Computed values

[revPBE] Ti2NiSi (I-4m2) (remark: doubtful: it includes the strain energy of another functional's geometry): formation energy = -0.45 eV/atom
[RPBE] B1 AlN: formation energy = -1.26 eV/atom; vs experiment: AlN (hexagonal, P63mc): formation enthalpy = -318 kJ/mol (298 K)
[PET-MAD-S 1.6 (machine-learned potential)] SnGe (P63mc): formation energy = 0.03 eV/atom
[r²SCAN] PbCdSe2 (P-6m2) (remark: doubtful: it includes the strain energy of another functional's geometry): formation energy = -0.45 eV/atom
[r²SCAN] Na2LiTe3 (Cmcm) (remark: doubtful: it includes the strain energy of another functional's geometry): formation energy = -0.84 eV/atom
[DFT-LDA] β-quartz GeO2: formation energy = -1.76 eV/atom; vs experiment: GeO2 (phase not stated): formation enthalpy = -538 kJ/mol, or -1.86 eV/atom (298 K)
[GGA-PBE] Mn5CoPd10Sn4 (R-3m): formation energy = -0.30 eV/atom
[GGA-PBE] MgMn2Se3 (Cmcm): formation energy = -0.67 eV/atom
[MACE-MPA-0 (machine-learned potential)] VWN2 (P4/mmm): formation energy = -0.50 eV/atom
[GGA-PBE] In2TeS (Fmmm): formation energy = -0.33 eV/atom
[RPBE] CoPd3Si8 (Pmmm) (remark: doubtful: it includes the strain energy of another functional's geometry): formation energy = -0.20 eV/atom
[MACE-MPA-0 (machine-learned potential)] NiCu9 (P-6m2): formation energy = 0.01 eV/atom
[MS2] NiCoSi (F-43m): formation energy = 0.05 eV/atom
[GGA-PBEsol] BeZn2S2Se (P3m1): formation energy = -0.80 eV/atom
[GGA-PBE] KBa2PCl2 (P-6m2): formation energy = -1.71 eV/atom
[DFT-LDA] Fe7Ni (C2/m): formation energy = 0.03 eV/atom
[GGA-PBE] rutile SnO2 (P42/mnm) (remark: doubtful: it includes the strain energy of another functional's geometry): formation energy = -1.56 eV/atom; vs experiment: formation enthalpy = -577.6 kJ/mol (298 K)
[DFT-LDA] Al3B5N8 (Pmm2) (remark: doubtful: it includes the strain energy of another functional's geometry): formation energy = -1.16 eV/atom
[GGA-PBEsol] LiAg2Sn (Pm-3m): formation energy = -0.19 eV/atom
[MACE-MPA-0 (machine-learned potential)] double perovskite ScBa2TaO6 (Fm-3m), P4/mmm order with 100% unlike pairs: formation energy = -3.34 eV/atom
[GGA-PBEsol] TiTa2NbN4 (P2/m): formation energy = -1.33 eV/atom
[PET-OMat-S (machine-learned potential)] InBPSb (R3m): formation energy = 0.11 eV/atom
[PBE+D3(BJ)] NbAsBr (P3m1): formation energy = -0.45 eV/atom
[GGA-PBE] SrPbSc4O8 (Amm2): formation energy = -3.02 eV/atom